DFT results

1. Si vacancy close to the SiO2/strained Si0.75Ge0.25(001) interface (in-plane lattice constant of Si), 7.8 Å from interface 1 on the Si0.75Ge0.25 side, at a site with 1 Ge and 3 Si nearest neighbours: DFT-HSE06 (remark: one site in one model; this method missed its lab check) ε(0/-1) − E_VBM, Si0.75Ge0.25 0.45 eV, depth of the (0/-1) level below the Si0.75Ge0.25 conduction band minimum 0.47 eV, Et − Ev (0/-1), a-SiO2 4.16 eV, CTL (0/-1) depth below the a-SiO2 CBM 3.31 eV, ε(-1/-2) − E_VBM, Si0.75Ge0.25 0.71 eV, depth of the (-1/-2) level below the Si0.75Ge0.25 conduction band minimum 0.20 eV